First-principles data

Ti2Nb3N5 (C2/m), (001) surface, 4.8 Å film | HSE (remark: doubtful: it includes the strain energy of another functional's geometry) | specific surface energy 2.1 J/m^2
beta-silicon nitride, Cd substituting for Si (Cd_Si), 1 in 18 | GGA-PBEsol (remark: doubtful: the moment doesn't fit the electron count, so bands are partly filled on this k-mesh) | computed largest gap near E_F 3.845 eV | computed energy gap between occupied and unoccupied states 0.000 eV [lab value: undoped Si3N4 (amorphous): band gap 5.0 eV (stoichiometric)]
YSc4N5 (C2/m), (100) surface, 13.9 Å film | r²SCAN | CBM depth below vacuum 3.3 eV
Pb₄CdS₅ (Immm, orthorhombic), neutral Pb self-interstitial (Pbᵢ), 30-atom cell, from the pure elements | MS0 (remark: doubtful: it includes the strain energy of another functional's geometry) | formation enthalpy 2.2 eV
Nb5B2As (Fmmm), neutral B interstitial, 32-atom cell, from the pure elements | rev-vdW-DF2 (remark: doubtful: it includes the strain energy of another functional's geometry) | formation enthalpy 2.3 eV
Mg₃Zn₃S₄Se₂ (P3m1, trigonal), P substituting for S (P_S) (site 3 of 4), 6.25% P | HSE | computed energy gap between occupied and unoccupied states 0.000 eV
RbC (Pnma, orthorhombic), (0 1 0) slab, 4.7 Å film | HISS+SOC | computed bandgap 3.6 eV
Ta₂Ni₃Zn (P6₃/mmc, hexagonal) | r²SCAN | near-Fermi-level density of states (DOS, window half-width ≈ 0.4 eV) 1.026 states/eV per atom
Sb2S3 (P-1), Ge substituting for Sb (site 3 of 4), 1 in 16 | r2SCAN+rVV10 (remark: doubtful: it includes the strain energy of another functional's geometry) | substitutional energy 1.0 eV
Mo2S2SeTe (R3m), neutral Mo-on-S antisite (site 2 of 2), 24-atom cell, from the pure elements | HSE (remark: doubtful: it includes the strain energy of another functional's geometry) | formation enthalpy 5.5 eV
CsK₂Au₂ (Cmc2₁, orthorhombic) | GGA-PBEsol (remark: without LO-TO splitting) | highest Γ-point phonon frequency 134 cm^-1
Sc₂CrSbO₈ (Cmmm, orthorhombic), neutral Sc vacancy (V_Sc), 24-atom cell | HSE | M_tot per cell 1 μB | maximum local spin moment 0.202 μB | computed energy gap between occupied and unoccupied states 0.200 eV